Computed values

Pt12InSn3 (P4/mmm) was studied in DFT-r2SCAN, where its L* value equals 84, its colour parameter a* equals -3, its yellowness (b*) equals 3 and its C* equals 4.
Within DFT-r2SCAN, YPtP (P63/mmc) is found to have a 4d orbital population per Y atom (occupied states) of 2.0, an E_F-referenced center of mass of the occupied Y 4d partial DOS of -3.34 eV, a 5d orbital population per Pt atom (occupied states) of 8.9, an E_F-referenced center of mass of the occupied Pt 5d partial DOS of -4.20 eV, a 3p orbital population per P atom (occupied states) of 3.8 and an E_F-referenced center of mass of the occupied P 3p partial DOS of -4.35 eV.
CaRu2Al10 (Cmcm) was studied in DFT-r2SCAN, where its mean imaginary dielectric constant ε₂ due to interband transitions at wavelengths of 800 to 2500 nm equals 31.
Rb3CuCl5 (Ibam) was studied in r²SCAN+rVV10, where its ΔH_f equals -1.8 eV per atom.
Within DFT-HSE06, KMnScF6 (P-31c) is found to have a calculated VBM–CBM gap of 5.7 eV.
CaPbTeO6 (P312) was studied in DFT-r2SCAN, where its nearest-neighbour bond length d(Te–O) equals 1.94 Å, its nearest-neighbour bond length d(Pb–O) equals 2.17 Å and its nearest-neighbour bond length d(Ca–O) equals 2.41 Å.
Within DFT-r2SCAN, Nb2MoMn (Pmma) is found to have a ΔH_f of 0.0 eV per atom.
Ni3Ir2 (R-3m) was studied in DFT-r2SCAN, where its B_0 equals 262 GPa.
Mg3Ga8 (C2/m) was studied in DFT-r2SCAN, where its reflectance (λ = 450 nm) equals 82 %, its reflectance (λ = 550 nm) equals 82 %, its reflectance (λ = 633 nm) equals 82 % and its reflectance (λ = 650 nm) equals 82 %.
Within DFT-r2SCAN, LaAg5Ga2 (Immm) is found to have a La 5d contribution to N(E_F) in states per eV per La atom of 0.81, a La 4f contribution to N(E_F) in states per eV per La atom of 0.10, an Ag 4d contribution to N(E_F) in states per eV per Ag atom of 0.059, a Ga 4s contribution to N(E_F) in states per eV per Ga atom of 0.050 and a Ga 4p contribution to N(E_F) in states per eV per Ga atom of 0.61.
Fr2CuCl5 (I4mm) was studied in r²SCAN+rVV10, where its energy separation between the two highest valence bands equals 0.25 eV.
Within r²SCAN+rVV10, SrCaMnSe3 (Cmcm) is found to have an electric field gradient (EFG) V_zz at strontium nuclei of -3.09 ×10²¹ V/m², an EFG asymmetry parameter η at the Sr site of 0.14, an absolute value of eQV_zz/h at the strontium nucleus of 22.8 MHz, a highest Sr NQR frequency of 3.79 MHz, an electric field gradient (EFG) V_zz at calcium nuclei of 0.85 ×10²¹ V/m² and an EFG asymmetry parameter η at the Ca site of 0.06.
Within DFT-r2SCAN, the 119Sn Mössbauer effect in Sr2Rh4Ga3Sn (P-4m2) is found to have a chemical isomer shift of tin relative to SnO2 or CaSnO3 of 1.77 mm/s, an electric quadrupole splitting at the tin nucleus of 0.62 mm/s, an electric field gradient (EFG) V_zz at tin nuclei of -7.45 ×10²¹ V/m² and an EFG asymmetry parameter η at the Sn site of 0.00.
Within DFT-r2SCAN, MgNiIn4 (I4/mcm) is found to have a plasma energy of 4.97 eV, an RMS Fermi velocity of 7.37 ×10⁵ m/s, a figure of merit ρ_0λ of 15.8 ×10⁻¹⁶ Ω m², a plasma frequency along the direction where it is lowest of 4.27 eV, a maximum plasma energy ħω_p of 6.14 eV and a ρ_0λ along the best axis of 11.6 ×10⁻¹⁶ Ω m².
Within DFT-HSE06, Ca4Zn3FeSi8O24 (P1) is found to have a largest magnitude of the magnetisation integrated over one Fe-centred atomic sphere of 3.46 Bohr magnetons.
Within DFT-r2SCAN, Hf3NiCu2Zn3 (P-62m) is found to have a ρλ figure of merit along the worst transport axis of 35.2 ×10⁻¹⁶ Ω m².